DFT results

With r²SCAN with HSE06 band edges, we obtain for silicon on the arsenic site (Si_As) in orthorhombic SbO(AsO4) in P212121, #19 (remark: further charges may be stable) a transition level above valence band (0/-1) of 1.53 eV and a transition level below conduction band (0/-1) of 2.44 eV.